crystal & symmetry & theory & result \\
\hline
HfZrAs$_{2}$Te$_{2}$ & Imm2 & DFT-r2SCAN & 5d-projected electron count per Hf site in the occupied bands 3.0; mean energy of the filled hafnium 5d states measured from the Fermi level -2.85 eV; 4d-projected electron count per Zr site in the occupied bands 3.0; mean energy of the filled zirconium 4d states measured from the Fermi level -2.48 eV; 4s-projected electron count per As site in the occupied bands 1.7; mean energy of the filled arsenic 4s states measured from the Fermi level -10.61 eV \\
Ca$_{2}$TaIr$_{4}$Ga$_{3}$ & P$\bar{4}$m2 & DFT-r2SCAN & 5d-projected electron count per Ta site in the occupied bands 3.8; mean energy of the filled tantalum 5d states measured from the Fermi level -3.07 eV; 5d-projected electron count per Ir site in the occupied bands 8.2; mean energy of the filled iridium 5d states measured from the Fermi level -2.72 eV; 4s-projected electron count per Ga site in the occupied bands 1.3; mean energy of the filled gallium 4s states measured from the Fermi level -7.10 eV \\
VW$_{5}$Ir$_{6}$ & Immm & DFT-r2SCAN & 3d-projected electron count per V site in the occupied bands 3.9; mean energy of the filled vanadium 3d states measured from the Fermi level -2.02 eV; 5d-projected electron count per W site in the occupied bands 4.9; mean energy of the filled tungsten 5d states measured from the Fermi level -3.26 eV; 5d-projected electron count per Ir site in the occupied bands 7.8; mean energy of the filled iridium 5d states measured from the Fermi level -3.67 eV \\
CeCoAl$_{4}$ & Pmma & DFT-r2SCAN & 3p-projected electron count per Al site in the occupied bands 2.1; mean energy of the filled aluminum 3p states measured from the Fermi level -3.64 eV \\
Pd$_{2}$GaAl$_{2}$ & P$\bar{3}$m1 & DFT-r2SCAN & 3p-projected electron count per Al site in the occupied bands 2.1; mean energy of the filled aluminum 3p states measured from the Fermi level -3.66 eV \\
Ni$_{2}$Rh$_{2}$IrPt$_{2}$ & C2/m & DFT-r2SCAN & 5d-projected electron count per Pt site in the occupied bands 8.9; mean energy of the filled platinum 5d states measured from the Fermi level -3.91 eV \\
Sr$_{3}$In$_{2}$Si$_{4}$ & C2/m & DFT-r2SCAN & 5s-projected electron count per In site in the occupied bands 1.1; mean energy of the filled indium 5s states measured from the Fermi level -6.35 eV; 5p-projected electron count per In site in the occupied bands 2.1; mean energy of the filled indium 5p states measured from the Fermi level -3.81 eV; 3p-projected electron count per Si site in the occupied bands 3.4; mean energy of the filled silicon 3p states measured from the Fermi level -2.51 eV \\
MgCrTeO$_{6}$ & P$\bar{3}$1c & DFT-r2SCAN & 2p-projected electron count per O site in the occupied bands 5.0; mean energy of the filled oxygen 2p states measured from the Fermi level -3.32 eV \\